Formula & Space group & System & Theory & Remark & Result & measured \\
\hline
amorphous InGaZnO4 & - & O atom (bonded to 1 In, 1 Ga and 1 Zn; to 1 In, 1 Ga and 2 Zn without the defect; 3.62 Å from the defect) at interstitial H (charge -1; as a hydroxyl; nearest metals Zn at 2.4 Å, Ga at 2.5 Å, Ga at 2.5 Å, In at 2.7 Å and Zn at 3.2 Å) & LAK on r²SCAN geometries & such values missed their lab check; a learned potential made the glass; metals trap two of the electrons, and in HSE06 such forms are almost never as stable as charge +1; includes a lasting rearrangement of the glass & quadrupole coupling C_Q of ¹⁷O -2.88 MHz & - \\
a-SiO$_{2}$ with an OH site density of 4.1 sites/nm² & - & reaction O-H* + Ru(EtCp)2 → O-Ru(EtCp)* + EtCpH (Ru(EtCp)2 = bis(ethylcyclopentadienyl)ruthenium) at a full inhibitor layer of 1,2,4-triazole (bound by triazole + OH* → C2H2N3* + H2O; 3.4 per nm²), less one molecule per cell,, 1.45 nm² cell & r²SCAN+rVV10 & one patch of a glass that a learned potential made; the slab has a lower form & Bader charge of the reacting O atom at the transition state -1.46 e; Bader charge of the reacting H atom at the transition state 0.45 e; Bader charge of the reacting Ru atom at the transition state 0.77 e; Bader charge of the reacting C atom at the transition state -0.19 e & - \\
mono-H-terminated Si(111), one H per top-layer Si & - & etch step (*Si)3SiCl + Cl2(g) → (*Si)2SiCl2 + *SiCl (Cl2 breaking the Si-Si back bond), 1.15 nm² cell & RPBE//r²SCAN+rVV10 & r2SCAN+rVV10 missed its lab check on barriers; a ligand bridges two atoms, which the equation doesn't show; a lower path may exist; other bonds change too & reverse barrier 0.76 eV & - \\
a free-standing (-111) film of 3 cation layers cut from monoclinic (P21/c) HfO2 & - & bare & r²SCAN+rVV10 & not checked against measurements & mean cation Bader charge in cation layer 1 (counted from the surface, mean of both faces) 2.63 e; mean cation Bader charge in cation layer 2 (counted from the surface, mean of both faces) 2.66 e & - \\
TaC & Fm-3m & Si migration by the interstitial mechanism & HSE06 on r²SCAN geometries & not checked against measurements; a hybrid on so coarse a k-mesh is unreliable in a metal & migration barrier (in all three dimensions) 3.11 eV & - \\
cubic CoSi & P2$_{1}$3 & interstitial Si (Si$_{\mathrm{i}}$), in an open site, not as a dumbbell, lowest such form found & RPBE + dilute-defect thermodynamics with r²SCAN vibrations & not checked against measurements; the vibrations' electronic state is unsure & log10 of the equilibrium concentration per lattice site at 400 °C (stoichiometric crystal) -43.1; log10 of the equilibrium concentration per lattice site at 400 °C (0.2 at.% excess Co) -45.9; log10 of the equilibrium concentration per lattice site at 400 °C (0.2 at.% excess Si) -37.6 & - \\
D022 Al$_{3}$Ti & - & - & optB88-vdW//rev-vdW-DF2 & - & formation energy -0.4 eV per atom & formation enthalpy = -34 kcal/mol \\
orthorhombic Zr$_{2}$CuSi$_{4}$ & Cmcm & r2SCAN structure, axes c < a < b & LAK + Boltzmann transport with a constant mean free path & not checked against measurements & transverse orbital magnetoresistance Δρ/ρ (averaged over three axes, with field times mean free path at 100 T nm) 3.2 %; transverse orbital magnetoresistance Δρ/ρ (averaged over three axes, with field times mean free path at 1000 T nm) 82 %; longitudinal orbital magnetoresistance Δρ/ρ (averaged over three axes, with field times mean free path at 100 T nm) 1.3 %; longitudinal orbital magnetoresistance Δρ/ρ (averaged over three axes, with field times mean free path at 1000 T nm) 18 % & - \\
a shorted capacitor of tetragonal (P4mm) KNbO3 (001) between Rh-ended RhAl(001) electrodes & - & 17 cation planes thick, ending in NbO2, CsCl-type RhAl strained to fit the film, abrupt single-domain model & PBEsol on r²SCAN+rVV10 geometries & the same calculation in r2SCAN+rVV10 missed its lab check; the electrode is strained by up to 5.6%; sensitive to the k-mesh; carriers spilled into the film in r2SCAN+rVV10, so barriers and fields reflect a pinned band edge, not the interface; includes any change in the interface's bonding & change in the electron barrier on polarization switching (pointing away from the electrode minus toward it) 0.34 eV & - \\
a-WO$_{3}$ with 4.1 OH/nm² (W native oxide model) & - & reaction MoCp2H2 → MoH(C5H5)2* + H* (MoCp2H2 = bis(cyclopentadienyl)dihydridomolybdenum), 1.46 nm² cell & HSE06-D3(BJ)//r²SCAN+rVV10 & not checked against measurements; one patch of a glass that a learned potential made & reaction energy (from the separated reactants to the adsorbed products) -0.57 eV & - \\
bare Ru(0001) surface & - & RuO4 adsorbed on a full inhibitor layer of CF3COOH (bound by CF3COOH → C2O2F3* + ½ H2; 6.3 per nm²), 1.57 nm² cell & optB88-vdW//r²SCAN+rVV10 & not checked against measurements; it binds more strongly between the inhibitors & molecular adsorption energy (negative if bound) -0.33 eV & - \\
substitutional C on one Si site 3.1 Å below the Si-terminated C54-TiSi$_{2}$(111) surface & - & axes a < b < c, C relaxes off the site & RPBE on rescaled rev-vdW-DF2 geometries & the same calculation in rev-vdW-DF2 missed its lab check on pure metals; the clean surface is partly reconstructed & substitution energy (C taken from gaseous CH4 minus 2 H2, Si returned to solid Si) 3.95 eV; segregation energy (from the like site 4.4 Å deep, negative if this site is favored) -0.25 eV & - \\
the reaction RhF5* + AlH3F* → RhHF5* + AlH2F* on Rh(111) & - & - & harmonic transition-state theory on RPBE//rev-vdW-DF2 & a bond is so stretched that an adsorbate may be little more than its pieces; a much lower path may exist; only an estimate, as no saddle converged; further bonds break past the saddle & log10 of the backward rate constant in s⁻¹ (300 °C, per site at unit coverages) 1.8 & - \\
clean ($\bar{1}$11)-oriented monoclinic ZrO$_{2}$ surface & - & O atom (in HO2; bonded to O, and to 2 Zr of the surface) of reacted H2O2 (split into HO2 (on Zr) and H (on O)), coverage 0.75 per nm² & r²SCAN ΔSCF on r²SCAN+rVV10 geometries & its lab check passed, but had no case like this; other products may be lower & initial-state part of the O 1s shift (relative to the substrate's own line) 1.40 eV & - \\
reaction RhCp(CO)2* + H* → Rh(CO)2* + CpH* on Si-terminated MnP-type RhSi(011) (axes b < a < c) & - & - & optB88-vdW//rev-vdW-DF2 & this method puts whole depositions too far uphill & reaction energy (each species adsorbed separately) -1.36 eV & - \\
Zn substituting for Sn in free-standing monolayer SnO & - & - & hybrid DFT (HSE06) & the defect holds the carrier little better than the perfect sheet does; such values missed their lab check & transition level above valence band (+2/+1) -0.35 eV; transition level below conduction band (+2/+1) 4.34 eV; transition level relative to the vacuum level (+2/+1) -6.45 eV; transition level above valence band (+1/0) 0.01 eV; transition level below conduction band (+1/0) 3.98 eV; transition level relative to the vacuum level (+1/0) -6.09 eV & - \\
a rearranged form of hydroxylated hexagonal La2O3(0001), with OH, after replacing 0.8 OH per nm² by F & - & 1.20 nm² cell & HSE06//r²SCAN+rVV10 & - & highest occupied level of the slab's upper half (relative to vacuum) -5.31 eV; lowest unoccupied level of the slab's upper half (relative to vacuum) -0.77 eV & - \\
bare TiN(100) & - & surface Ti atom (bonded to 5 N, and to O of the adsorbate; 0.1 Å below the adsorbate-free surface's top heavy atom; one of 4 alike) beside intact adsorbed Hf(OMe)4, coverage 0.86 per nm² & RPBE ΔSCF on r²SCAN+rVV10 geometries & its lab check passed, but had no case like this; its calibration, in a metal, may not carry over & core-level Ti 2p3/2 binding energy (from the Fermi level, calibrated to one measured line) 454.81 eV & - \\
(111)-oriented CoSi$_{2}$ with a bare surface ending in the atomic planes Si, Co, Si & - & surface Co atom (bonded to H and 7 Si; 0.5 Å below the adsorbate-free surface's top heavy atom) beside reacted SiH3(NEt2) (split into C4H12NSi (on Co and Si) and H (on Co and Si)), coverage 0.91 per nm² & r²SCAN ΔSCF on r²SCAN+rVV10 geometries & its lab check passed, but had no case like this; other products may be lower & core-level Co 2p3/2 binding-energy shift (relative to the substrate's own line) -0.08 eV; initial-state part of the Co 2p3/2 shift (relative to the substrate's own line) 0.06 eV; final-state (screening) part of the Co 2p3/2 shift (relative to the substrate's own line) -0.14 eV & - \\
amorphous indium gallium zinc oxide with an atomic ratio of In:Ga:Zn = 2:1:1 & - & In atom (bonded to 5 O; 3.80 Å from the defect) at interstitial H (charge +1; as a hydroxyl; nearest metals In at 2.6 Å, In at 2.8 Å, Ga at 2.8 Å, In at 2.9 Å and Ga at 3.1 Å) & LAK on r²SCAN geometries & such values missed their lab check, which had only other elements; a learned potential made the glass & quadrupole coupling C_Q of ¹¹⁵In 280 MHz & - \\
rutile SnO2 & P42/mnm & vacancy of Sn, charge -2, spin 1, about Ci symmetry, nucleus: O with 2 Sn at 2.07 to 2.10 Å, with the most spin, mean of 2 alike & r²SCAN on HSE06 geometries & this charge is never the stable one; in a test radical the isotropic part was over 25% off the all-electron value & isotropic ¹⁷O hyperfine coupling a -50.5 MHz; axial ¹⁷O hyperfine coupling b (A∥ = a + 2b) -62.9 MHz & - \\
reaction LuOF(g) + e⁻ → LuO⁺(g) + F(g) + 2e⁻ & - & - & ωB97M-V//ωB97X-D3(BJ) & not checked against measurements & thermochemical threshold energy at 0 K 12.53 eV & - \\
orthorhombic NbPdSi & Pnma & r2SCAN structure, axes b < a < c & DFT (r2SCAN) & - & product ρλ of resistivity and mean free path (constant mean free path, along a) 18.3 ×10⁻¹⁶ Ω m²; product ρλ of resistivity and mean free path (constant mean free path, along b) 20.7 ×10⁻¹⁶ Ω m²; product ρλ of resistivity and mean free path (constant mean free path, along c) 17.5 ×10⁻¹⁶ Ω m²; product ρλ of resistivity and mean free path (constant mean free path, from the conductivity's mean over directions) 18.7 ×10⁻¹⁶ Ω m² & - \\
gas-phase dissociative electron attachment e⁻ + Si(O)MeF → SiMeF⁻ + O & - & - & B2GP-PLYP-D3(BJ)//ωB97X-D3(BJ) & not checked against measurements & thermochemical threshold energy at 0 K 5.88 eV & - \\
gaseous Ba(iPr-fmd)2 & - & iPr-fmd: N,N'-diisopropylformamidinato & PBE0-D3(BJ) & - & dipole moment 2.76 D; HOMO energy -5.34 eV; calculated HOMO-LUMO gap 4.55 eV; zero-point energy 1127.3 kJ/mol; standard entropy at 298 K 716 J/(mol K); harmonic wavenumber of the strongest infrared band 1625 cm-1 & - \\
slab model of the orthorhombic Pbcn Hf$_{0.5}$Zr$_{0.5}$O$_{2}$ (001) surface (free-standing, 4 cation layers) & - & indexed on a 5.0 × 5.7 × 5.2 Å cell, Hf and Zr in alternate planes, bare & r²SCAN+rVV10 & not checked against measurements; the k-mesh can miss a band edge & electron affinity (from the bulk band edge, mean of both faces) 2.42 eV & - \\
AlF$_{3}$ adsorbate on a hydroxylated α-Al$_{2}$O$_{3}$(0001) surface with a bridging OH coverage of 15.3 per nm² & - & coverage 0.73 per nm², intact & rev-vdW-DF2//r²SCAN+rVV10 & not checked against measurements; counts from the monomer, though the vapour can be largely dimers & adsorption energy (negative if bound) -2.57 eV & - \\
CdF$_{2}$ (111) surface & - & reaction Cd(hfac)* + F* + Hhfac(g) → Cd(hfac)2* + HF(g) at a top Cd atom (originally bonded to 7 F), 1.50 nm² cell & RPBE//r²SCAN+rVV10 & not checked against measurements & reaction energy of the ligand's uptake 1.65 eV & - \\
surface-bound Al(CH$_{3}$)$_{2}$ClF on aluminum-terminated Al$_{3}$Ta(110) & - & - & RPBE//rev-vdW-DF2 & the same calculation in rev-vdW-DF2 missed its lab check & formation energy (against Al(s), CH4(g), HCl(g), HF(g) and H2(g)) -2.31 eV & - \\
vacancy-compensated Gd-doped Hf$_{0.5}$Zr$_{0.5}$O$_{2}$ in the antipolar Pbca structure, 6.25% Gd on cation sites, 1.56% V_O on O sites & - & clamped to the polar phase's (001) plane at 0% biaxial strain, in its own lowest orientation, one quasi-random Hf15Zr15Gd2O63 cell & DFT (LDA) & not checked against measurements & energy relative to the polar Pca21 film -10.1 meV per formula unit & - \\
inward B diffusion at Cu(111) & - & 2.0 B atoms/nm², from its most stable site up to 2.15 Å deep to that 2.15 to 4.3 Å deep & RPBE + harmonic transition-state theory on rescaled rev-vdW-DF2 geometries and vibrations & not checked against measurements & log10 of the rate constant in s⁻¹ (200 °C) 0.7; log10 of the rate constant in s⁻¹ (300 °C) 2.9; log10 of the rate constant in s⁻¹ (400 °C) 4.4 & - \\
a-Al$_{2}$O$_{3}$/a-In$_{3}$GaZn$_{2}$O$_{8}$ interface with a nearby oxygen vacancy & - & 0.1 Å into the amorphous In3GaZn2O8 from interface 1, at a site bonded to 1 Al + 1 Ga + 1 In & TASK & one site in one model; a lower structure may be missing; the same calculation in HSE06 missed its lab check & effective correlation energy U (charge +1) -1.33 eV & - \\